1. LaPtAl (Pnma), Ir substituting for Pt, 1 in 8: r²SCAN-L (remark: doubtful: it includes the strain energy of another functional's geometry) energy of substitution 0.40 eV
2. MnAl (P4/mmm), Bi substituting for Mn, 12.5% Bi: r²SCAN electronic DOS in a window of about ±0.4 eV centered on the Fermi energy 0.490 states/eV per atom, electron spin polarization in an energy window around EF -23.17 %, total spin moment per cell 19.25 μ_B, maximum local spin moment 3.056 μ_B
3. Sc₃Cu₃SeS₅ (P31m): LDA (remark: doubtful: it includes the strain energy of another functional's geometry) enthalpy of formation -1.35 eV/atom
4. Nb₃Al₂ (P4/mbm), (100) face, film 7.0 angstroms in thickness: r²SCAN calculated band gap 0.00 eV